First-principles data

Q: What does SCAN+rVV10 give for TiO2-II [Pbcn]?
A: The onset energy of strong light absorption (abs. coeff. 10/μm) is 3.309 eV, the optical reflectance for 589 nm light is 22.37 %, the RI at 589 nm is 2.795, the k (589 nm) is 0.000, the RI at 193 nm is 1.911 and the k (193 nm) is 1.178.
As measured, TiO2 (phase not stated) has a refractive index of 2.586.

Q: What does PBEsol give for tetragonal scheelite BiVO4 [I41/a]?
A: The onset energy of strong light absorption (abs. coeff. 10/μm) is 2.142 eV, the optical reflectance for 589 nm light is 30.93 %, the RI at 589 nm is 3.467, the RI at 193 nm is 2.211 and the k (193 nm) is 1.975.
Experimentally, BiVO4 (phase not stated) has a refractive index of 2.45 (single crystal, at 670 nm, mean refractive index).